Calculations on tetragonal Y-Pd-Pt compound YPdPt2 [P4/mmm, no. 123] with DFT-r2SCAN yield a mean Bader charge (Y) of 1.78 e, a mean Bader charge (Pd) of -0.34 e and a mean Bader charge (Pt) of -0.72 e.